First-principles data

Cs3KAg4Ti2Te8 (Amm2) by r2SCAN -> heat of formation -0.87 eV atom⁻¹